Computed values

With r2SCAN, we obtain for RuO2F [Pnna, no. 52] (T = 600 K) a cubic forces at classical thermal displacements percent of harmonic of 24, a four phonon percent of heat carrying phonons scattering of 20 and a tunnelling percent of conductivity of 10.

Calculations on BeCdO2 [Pna21, no. 33] with r2SCAN yield a largest Pockels coefficient of 2.18 pm/V, a largest n3r of 19.0 pm/V and a largest n3r over the permittivity along the field of 1.74 pm/V.